Computed values

Q: What does r2SCAN with HSE06's shift give for a-Sb0.57S0.43 (remark: a learned potential made the glass; this method failed a lab check: Tauc gap, between like materials)?
A: The calculated optical gap E_opt from Tauc extrapolation is 0.858 eV.

Task: estimate the r2SCAN with HSE06's shift result for a-Te0.46Si0.2Ge0.19As0.15 (remark: a learned potential made the glass; this method failed a lab check: Tauc gap, between like materials).
Answer: calculated optical gap E_opt from Tauc extrapolation 0.660 eV

Q: What does r2SCAN with HSE06's shift give for a-Se0.82Sb0.18?
A: The calculated optical gap E_opt from Tauc extrapolation is 1.491 eV and the refractive index at 1550 nm is 2.802.

Task: estimate the r2SCAN with HSE06's shift result for a-Se0.34Ge0.31Sb0.3S0.05 (remark: a learned potential made the glass; this method failed a lab check: Tauc gap, between like materials).
Answer: calculated optical gap E_opt from Tauc extrapolation 0.657 eV

Task: estimate the r2SCAN with HSE06's shift result for amorphous Sb59Se41 (remark: a learned potential made the glass; this method failed a lab check: Tauc gap, between like materials).
Answer: calculated optical gap E_opt from Tauc extrapolation 0.612 eV

Q: What does r2SCAN with HSE06's shift give for a-Se0.53S0.35Ga0.12?
A: The calculated optical gap E_opt from Tauc extrapolation is 1.647 eV.

Task: estimate the r2SCAN with HSE06's shift result for a-Te0.89Ge0.11 (remark: a learned potential made the glass; this method failed a lab check: Tauc gap, between like materials).
Answer: calculated optical gap E_opt from Tauc extrapolation 0.472 eV

Q: What does r2SCAN with HSE06's shift give for a-Te0.82In0.1Sb0.08?
A: The calculated optical gap E_opt from Tauc extrapolation is 0.807 eV and the refractive index at 1550 nm is 4.264.

Task: estimate the r2SCAN with HSE06's shift result for amorphous Ge8In5Te69Se18.
Answer: calculated optical gap E_opt from Tauc extrapolation 0.812 eV

Task: estimate the r2SCAN with HSE06's shift result for a-Ge0.44Se0.37Sb0.19 (remark: a learned potential made the glass; this method failed a lab check: Tauc gap, between like materials).
Answer: calculated optical gap E_opt from Tauc extrapolation 0.472 eV

Task: estimate the r2SCAN with HSE06's shift result for a-Sb0.48Se0.29Ge0.16S0.07 (remark: a learned potential made the glass; this method failed a lab check: Tauc gap, between like materials).
Answer: calculated optical gap E_opt from Tauc extrapolation 0.621 eV

Q: What does r2SCAN with HSE06's shift give for a-Te0.7Sb0.22Ge0.08 (remark: a learned potential made the glass; this method failed a lab check: Tauc gap, between like materials)?
A: The calculated optical gap E_opt from Tauc extrapolation is 0.520 eV.

Task: estimate the r2SCAN with HSE06's shift result for a-Se0.83Sb0.17.
Answer: calculated optical gap E_opt from Tauc extrapolation 1.496 eV and refractive index at 1550 nm 2.793

Q: What does r2SCAN with HSE06's shift give for amorphous Ge28Sn8Te64 (remark: a learned potential made the glass; this method failed a lab check: Tauc gap, between like materials)?
A: The calculated optical gap E_opt from Tauc extrapolation is 0.285 eV.

Q: What does r2SCAN+U with HSE06's shift give for amorphous silicon lanthanum oxynitride (La/(Si+La) = 0.23, N/(N+O) = 0.61) (remark: a learned potential made the glass)?
A: The calculated optical gap E_opt from Tauc extrapolation is 4.423 eV and the refractive index at 633 nm is 1.979.

Q: What does r2SCAN with HSE06's shift give for a-Te0.36Ge0.34Sb0.3 (remark: a learned potential made the glass; this method failed a lab check: Tauc gap, between like materials)?
A: The calculated optical gap E_opt from Tauc extrapolation is 0.302 eV.

Q: What does r2SCAN with HSE06's shift give for a-Se0.5Ge0.37In0.13 (remark: a learned potential made the glass; this method failed a lab check: Tauc gap, between like materials)?
A: The calculated optical gap E_opt from Tauc extrapolation is 0.633 eV.

Task: estimate the r2SCAN with HSE06's shift result for amorphous Sb34Ge28Te38 (remark: a learned potential made the glass; this method failed a lab check: Tauc gap, between like materials).
Answer: calculated optical gap E_opt from Tauc extrapolation 0.347 eV

Task: estimate the r2SCAN with HSE06's shift result for amorphous Ga12Te88.
Answer: calculated optical gap E_opt from Tauc extrapolation 0.636 eV

Task: estimate the r2SCAN+U with HSE06's shift result for a-Bi0.53Ti0.29La0.18O1.65 (remark: a learned potential made the glass).
Answer: calculated optical gap E_opt from Tauc extrapolation 3.507 eV and refractive index at 633 nm 2.337

Q: What does r2SCAN with HSE06's shift give for a-Te0.84As0.16?
A: The calculated optical gap E_opt from Tauc extrapolation is 0.715 eV.

Task: estimate the r2SCAN with HSE06's shift result for amorphous Sb40In12Te27Se21 (remark: a learned potential made the glass; this method failed a lab check: Tauc gap, between like materials).
Answer: calculated optical gap E_opt from Tauc extrapolation 0.721 eV

Task: estimate the r2SCAN with HSE06's shift result for a-Sb0.5Te0.34As0.16 (remark: a learned potential made the glass; this method failed a lab check: Tauc gap, between like materials).
Answer: calculated optical gap E_opt from Tauc extrapolation 0.409 eV

Task: estimate the r2SCAN with HSE06's shift result for a-Te0.53Ge0.47 (remark: a learned potential made the glass; this method failed a lab check: Tauc gap, between like materials).
Answer: calculated optical gap E_opt from Tauc extrapolation 0.389 eV